{"formula": "Sr2Au3Ga", "sg": "Pmm2", "xc": "r²SCAN", "calculated band gap in the presence of spin-orbit coupling [eV]": 0.00}
{"formula": "C₂₆H₃₈N₄NiO₄", "sg": "P1̄", "xc": "r²SCAN+rVV10", "number of electrons in occupied 2p states per C atom": 2.8, "centroid of the occupied C 2p PDOS (E_VBM = 0) [eV]": -6.16, "number of electrons in occupied 2p states per O atom": 4.5, "centroid of the occupied O 2p PDOS (E_VBM = 0) [eV]": -4.89}
{"formula": "Ta₄Mo₃Cr", "sg": "P4/mmm", "xc": "r²SCAN", "interband ε2 at 0.5 eV": 76, "interband ε2 at 0.75 eV": 38, "interband ε2 at 1 eV": 35, "interband ε2 at 1.25 eV": 26, "interband ε2 at 1.5 eV": 18, "interband ε2 at 2 eV": 17}
{"formula": "K₂SnAs₂S₆", "sg": "P3̄", "xc": "r²SCAN+rVV10", "calculated minimum vertical band gap in the presence of SOC [eV]": 1.71}
{"formula": "Cs₂HgOH", "sg": "P2₁/m", "xc": "r²SCAN+rVV10", "average atomic basin volume of cesium from Bader analysis [Å3]": 41.6, "average atomic basin volume of mercury from Bader analysis [Å3]": 54.1, "average atomic basin volume of oxygen from Bader analysis [Å3]": 19.0, "average atomic basin volume of hydrogen from Bader analysis [Å3]": 4.3}
{"formula": "Re₂O₃(PO₄)₂", "sg": "Pnma", "xc": "r²SCAN", "average atomic basin volume of rhenium from Bader analysis [Å3]": 9.6, "average atomic basin volume of phosphorus from Bader analysis [Å3]": 2.7, "average atomic basin volume of oxygen from Bader analysis [Å3]": 15.2}
{"formula": "Ti₂PdZn₂", "sg": "Cmmm", "xc": "r²SCAN", "cell volume per atom [Å³/atom]": 15.2}
{"formula": "Tl2Cu(SO4)2·6H2O", "sg": "P21/c", "xc": "r²SCAN+U", "total magnetic moment per atom [Bohr magnetons per atom]": 0.03}